First-principles data

crystal & symmetry & case & functional & remark & highest-frequency Γ mode without LO–TO splitting [cm^-1] \\
\hline
VZrHf$_2$N$_4$ & P-6m2, #187 & - & DFT (PBEsol) & without LO-TO splitting & 650 \\
AlGa$_5$P$_4$As$_2$ & P3m1, #156 & - & MACE-MPA-0 (machine-learned potential) & without LO-TO splitting & 396 \\
MgCaSrPAs & Cmc2$_1$, #36 & at p = 0.5 GPa & r2SCAN meta-GGA & without LO-TO splitting & 342 \\
AgAl2AsTe2 & I-4m2 & - & DFT (PBEsol) & without LO-TO splitting & 358 \\
Sn$_2$Cu & Fm-3m, #225 & - & DFT-LDA & without LO-TO splitting & 134 \\
InB$_3$As$_4$ & P-4m2, #115 & - & PET-MAD-S 1.6 (machine-learned potential) & without LO-TO splitting & 673 \\
SrCuGe & P63/mmc & -0.8% biaxial strain in the (11-20) plane & DFT (PBEsol) & without LO-TO splitting & 231 \\
Cd2SiS4 & I-42m & +2% uniaxial strain along [100] & DFT (PBEsol) & without LO-TO splitting & 525 \\
AlGaBeTe$_4$ & I-4, #82 & +0.8% (001) biaxial strain & PET-MAD-S 1.6+D3(BJ) (machine-learned potential) & without LO-TO splitting & 444 \\
NiCuAl2 & R3m & - & r2SCAN meta-GGA & without LO-TO splitting & 366 \\
cesium hexafluoroosmate(V) & R-3m, #166 & applied [1-100]–[11-20] shear of +1.2% & r2SCAN meta-GGA & without LO-TO splitting & 677 \\
Mg3ZnSeTe3 & Cm & +1.5% biaxial strain in the (100) plane & PET-OMAD-S (machine-learned potential) & without LO-TO splitting & 279 \\